Simulation summary

crystal & system & functional & remark & result \\
\hline
amorphous MoO3 with 4.1 OH per nm² (a model of molybdenum's native oxide), carrying the product of Ru(cymene)(chd) → Ru(cymene)* + chd & reaction Ru(cymene)* + H2 → RuH(cymene)* + H* (with that H on an atom that held the fragment), in-plane cell area 1.46 nm² & HSE06-D3(BJ)//r2SCAN+rVV10 & not checked against measurements; a lower path may exist; from a constrained structure, not a true saddle; includes a rearrangement of the surface; one patch of a glass that a learned potential made; the precursor's own reaction is doubtful & activation energy from the adsorbed state 0.27 eV \\
bare TiN(100) & reaction [CH2O3S]H* + RuO4 → [CH2O3S]ORuO2(OH)* at a full inhibitor layer of methanesulfonic acid (bound by MeSO3H → CH3SO3* + ½ H2; 5.6 per nm²), 1.78 nm² cell & optB88-vdW//r2SCAN+rVV10 & not checked against measurements; an unconfirmed saddle; its electronic state is in doubt; the adsorbed precursor is ionized, so this holds only at about one per cell & activation energy from the adsorbed state 1.64 eV \\
alpha-cristobalite SiO$_{2}$(101) with a surface Cl concentration of 4.9 atoms nm⁻² & reaction Cl* + HfCp(NMe2)3 → NMe2* + Hf(C5H5)Cl(NMe2)2 (HfCp(NMe2)3 = (cyclopentadienyl)tris(dimethylamido)hafnium), in-plane cell area 1.63 nm² & r2SCAN+rVV10 & this method missed its lab check on barriers; a lower path may exist & activation energy from the adsorbed state 0.87 eV; transition-state energy referenced to the reactants at infinite separation 0.25 eV \\
GaN(0001) with 3/4 ML OH and 1/4 ML H$_{2}$O on the top-layer Ga atoms & reaction Mo(CO)6 → Mo(CO)5* + CO, in-plane cell area 1.05 nm² & rev-vdW-DF2//r2SCAN+rVV10 & r2SCAN+rVV10 missed its lab check on barriers; the polar slab has an unscreened field; the slab has a lower form & activation energy from the adsorbed state 1.44 eV; transition-state energy referenced to the reactants at infinite separation 1.11 eV \\
Si0.5Ge0.5(100), with OH on each dimer's Si and H on its Ge, on alternate sides of the row & reaction Ge-H* + MoO2Cl2 → Ge-(MoO2Cl2·H)*, 1.22 nm² cell & r2SCAN+rVV10 & this method missed its lab check on barriers; a lower, reacted state exists; one random arrangement of the alloy & activation energy from the adsorbed state 0.76 eV \\
hydroxylated monoclinic ZrO2(-111), with 4.5 bridging OH per nm², carrying the product of O-H* + Mo(MeCp)(CO)2(NO) → O-Mo(CO)2(NO)* + MeCpH & reaction Mo(CO)2(NO)* + H2 → Mo(CO)(NO)(H2)* + CO (with further changes of bonds, with the co-reactant's H-H bond parted), in-plane cell area 1.33 nm² & r2SCAN+rVV10 & not checked against measurements; the reference surface relaxed to a lower form & activation energy from the adsorbed state 0.97 eV; transition-state energy referenced to the reactants at infinite separation 0.90 eV; reaction energy with the products still adsorbed, referenced to the separated reactants 0.84 eV \\
β-Si$_{3}$N$_{4}$(0001) slab with coverages of 6.0 nm⁻² for Si-H and 6.0 nm⁻² for NH & reaction N-H* + Hf(NMe2)4 → N-Hf(NMe2)3* + HNMe2 (Hf(NMe2)4 = tetrakis(dimethylamido)hafnium), in-plane cell area 1.50 nm² & rev-vdW-DF2//r2SCAN+rVV10 & r2SCAN+rVV10 missed its lab check on barriers & activation energy from the adsorbed state 0.99 eV; transition-state energy referenced to the reactants at infinite separation 0.34 eV \\
bare cubic TaN(100), distorted & reaction HfCp(OMe)3 → C8H13HfO3* + H* (by C-H scission, with the H going to the surface's N; HfCp(OMe)3 = (cyclopentadienyl)trimethoxohafnium), 1.54 nm² cell & rev-vdW-DF2//r2SCAN+rVV10 & r2SCAN+rVV10 missed its lab check on barriers; its electronic state is in doubt; the ideal slab's distortion is peculiar to this cell & activation energy from the adsorbed state 1.25 eV \\
amorphous WO3 with 4.1 OH per nm² (a model of tungsten's native oxide), carrying the product of O-H* + Ru(acac)2(CO)2 → O-Ru(acac)(CO)2* + Hacac & reaction Ru(acac)(CO)2* + H2 → RuH(CO)2* + Hacac, in-plane cell area 1.46 nm² & rev-vdW-DF2//r2SCAN+rVV10 & not checked against measurements; a lower path may exist; one patch of a glass that a learned potential made; the precursor's own reaction is doubtful & activation energy from the adsorbed state 1.51 eV; transition-state energy referenced to the reactants at infinite separation 1.43 eV \\
OH-covered wurtzite CoO(0001) (5.7 bridging OH/nm²) as a model for the native oxide on Co & reaction Hf(NO3)4 → Hf(NO3)3* + NO3*, in-plane cell area 1.40 nm² & HSE06-D3(BJ)//r2SCAN+rVV10 & r2SCAN+rVV10 missed its lab check on barriers; a lower path may exist; includes a rearrangement of the surface; the adsorbed molecule has a nearly broken bond & activation energy from the adsorbed state 0.91 eV \\
bare (100)-oriented Ge surface reconstructed into a p(2×2) pattern of tilted dimers & reaction Si3H8 → Si2H5* + SiH3*, in-plane cell area 1.28 nm² & HSE06-D3(BJ)//r2SCAN+rVV10 & r2SCAN+rVV10 missed its lab check on barriers; a lower path may exist & activation energy from the adsorbed state 1.05 eV; transition-state energy referenced to the reactants at infinite separation -0.05 eV \\
adsorbate-free amorphous HfO$_{2}$ & reaction Mo(CO)6 → Mo(CO)5* + CO, in-plane cell area 1.19 nm² & r2SCAN+rVV10 & this method missed its lab check on barriers; one patch of a glass that a learned potential made & activation energy from the adsorbed state 0.93 eV; transition-state energy referenced to the reactants at infinite separation -0.24 eV \\
bare Co(0001) & reaction Hf(NEtMe)4 → C12H31HfN4* + H* (by C-H scission; Hf(NEtMe)4 = tetrakis(ethylmethylamido)hafnium), 1.47 nm² cell & rev-vdW-DF2//r2SCAN+rVV10 & r2SCAN+rVV10 missed its lab check on barriers & activation energy from the adsorbed state 0.53 eV; transition-state energy referenced to the reactants at infinite separation -1.55 eV \\
amorphous TiO2 with 4.1 OH per nm², carrying the product of O-H* + Mo(NMe2)4 → O-Mo(NMe2)3* + HNMe2 & reaction Mo(NMe2)3* + H2 → MoH(NMe2)2* + HNMe2, 1.46 nm² cell & HSE06-D3(BJ)//r2SCAN+rVV10 & not checked against measurements; a lower path may exist; one patch of a glass that a learned potential made; the precursor's own reaction is doubtful & activation energy from the adsorbed state 0.70 eV; transition-state energy referenced to the reactants at infinite separation 0.62 eV \\
bare ruthenium(0001) & reaction Ru(acac)3 → Ru(acac)2* + acac* (Ru(acac)3 = tris(acetylacetonato)ruthenium), in-plane cell area 1.57 nm² & RPBE//r2SCAN+rVV10 & r2SCAN+rVV10 missed its lab check on barriers; a higher saddle may lie on the way; crowded by its periodic images; the adsorbed molecule has a nearly broken bond & activation energy from the adsorbed state 1.10 eV \\
bare Mo(110) & reaction C12H28NSi* → CH2* + C11H26NSi* at a full inhibitor layer of (dimethylamino)dimethyl(octyl)silane (bound by SiMe2(nOct)(NMe2) → SiC12H28N* + ½ H2; 2.6 per nm²), 1.54 nm² cell & optB88-vdW//r2SCAN+rVV10 & r2SCAN+rVV10 missed its lab check on layers' densities and losses; an unconfirmed saddle & activation barrier 0.87 eV \\
Cu2O(100) with 5.6 bridging OH per nm² (a model of copper's native oxide), carrying the product of Mo(C6H6)2 → C12H11Mo* + H* (by C-H scission) & reaction Mo(C6H6)(C6H5)* + H2 → Mo(C6H5)(H2)* + C6H6 (with the co-reactant's H-H bond parted), in-plane cell area 1.43 nm² & optB88-vdW//r2SCAN+rVV10 & not checked against measurements; a higher saddle may lie on the way; a lower path may exist; an approximate top, which may be no true saddle; an unconfirmed saddle; the precursor's own reaction is doubtful & activation energy from the adsorbed state 1.34 eV; transition-state energy referenced to the reactants at infinite separation 1.22 eV \\
bare (110) face of NiAl & reaction Hf(MeCp)2Me(OMe) → Hf(MeCp)2(OMe)* + Me* (Hf(MeCp)2Me(OMe) = methoxo(methyl)bis(methylcyclopentadienyl)hafnium), in-plane cell area 0.92 nm² & r2SCAN+rVV10 & this method missed its lab check on barriers & activation energy from the adsorbed state 1.25 eV; transition-state energy referenced to the reactants at infinite separation 0.08 eV \\
AlN(0001), with NH2 on three in four of the top Al atoms and NH3 on the rest, carrying the product of Mo(cht)(CO)3 → Mo(cht)(CO)2* + CO & reaction Mo(cht)(CO)2* + H2 → MoH(CO)2(cht·H)* (and then MoC9H10O2 leaves to the gas), in-plane cell area 1.00 nm² & ωB97M-V//r2SCAN+rVV10 & not checked against measurements; the polar slab has an unscreened field & activation energy from the adsorbed state 1.80 eV; transition-state energy referenced to the reactants at infinite separation 1.70 eV; reaction energy with the products still adsorbed, referenced to the separated reactants 0.09 eV; reaction energy from the separated reactants to the separated products 0.80 eV; gaseous product desorption energy 0.71 eV \\
disordered RuO$_{2}$ layer on Ru(0001), with 3.8 OH per nm² (a model of ruthenium's native oxide) & reaction O-H* + Ti(NMe2)4 → O-Ti(NMe2)3* + HNMe2 (Ti(NMe2)4 = tetrakis(dimethylamido)titanium), in-plane cell area 1.57 nm² & r2SCAN+rVV10 & this method missed its lab check on barriers; a structure isn't fully relaxed; includes a change of the surface's moments; includes a rearrangement of the surface; one patch of a glass that a learned potential made & activation energy from the adsorbed state 0.49 eV \\
amorphous Al$_{2}$O$_{3}$ with 7.2 OH per nm² after the reaction O-H* + Mo(PhEt)2 → O-Mo(PhEt)(PhEt·H)* & reaction Mo(PhEt)(PhEt·H)* + H2 → MoH(PhEt)* + PhEt·H2, in-plane cell area 2.22 nm² & r2SCAN+rVV10 & not checked against measurements; a lower path may exist; a spin crossing wasn't calculated; a structure isn't fully relaxed; an unconfirmed saddle; its electronic state is in doubt; one patch of a glass that a learned potential made; the saddle may be that of another motion; the slab has a lower form & activation energy from the adsorbed state 1.23 eV; transition-state energy referenced to the reactants at infinite separation 1.18 eV \\
amorphous Ta$_{2}$O$_{5}$ surface with an OH density of 4.7 nm⁻² & reaction O-H* + Mo(MeCp)(CO)2(NO) → O-Mo(CO)2(NO)* + MeCpH (Mo(MeCp)(CO)2(NO) = dicarbonyl(methylcyclopentadienyl)(nitrosyl)molybdenum), in-plane cell area 1.27 nm² & HSE06-D3(BJ)//r2SCAN+rVV10 & r2SCAN+rVV10 missed its lab check on barriers; one patch of a glass that a learned potential made; the slab has a lower form & activation energy from the adsorbed state 1.45 eV; transition-state energy referenced to the reactants at infinite separation -0.08 eV \\
bare copper(110) & reaction Ru(EtCp)2 → Ru(EtCp)* + EtCp* (Ru(EtCp)2 = bis(ethylcyclopentadienyl)ruthenium), in-plane cell area 1.08 nm² & RPBE//r2SCAN+rVV10 & r2SCAN+rVV10 missed its lab check on barriers; crowded by its periodic images; the saddle covers only part of the step & activation energy from the adsorbed state 1.85 eV \\
bare tungsten(110) & reaction C7H18NSi* + H2O → SiMe3(NEt2) + OH* at a full inhibitor layer of (diethylamino)trimethylsilane (bound by SiMe3(NEt2) → SiC7H18N* + ½ H2; 2.0 per nm²), in-plane cell area 1.48 nm² & RPBE//r2SCAN+rVV10 & r2SCAN+rVV10 missed its lab check on layers' densities and losses & activation energy from the adsorbed state 0.80 eV; transition-state energy referenced to the reactants at infinite separation 1.19 eV; reaction energy with the products still adsorbed, referenced to the separated reactants -1.41 eV; reaction energy from the separated reactants to the separated products -2.44 eV; annealed-surface reaction energy, separated reactants to separated products -2.43 eV; gaseous product desorption energy -1.03 eV \\